Calculated properties

a shorted capacitor of polar (Pca21) Hf0.5Zr0.5O2 (001) between W(110) electrodes, 8 cation planes thick, ordered alloy, bcc W strained to fit the film, abrupt single-domain model, polarization counted from cubic fluorite, with 1/6 O added for each outermost cation at its top interface, polarized toward the top interface, planes counted from the interface that the polarization points away from by r²SCAN+rVV10 (remark: not checked against measurements) -> cation–anion polar displacement along the film normal in cation plane 2 0.29 Å, cation–anion polar displacement along the film normal in cation plane 3 0.30 Å, cation–anion polar displacement along the film normal in cation plane 4 0.31 Å, cation–anion polar displacement along the film normal in cation plane 5 0.31 Å, cation–anion polar displacement along the film normal in cation plane 6 0.31 Å, cation–anion polar displacement along the film normal in cation plane 7 0.31 Å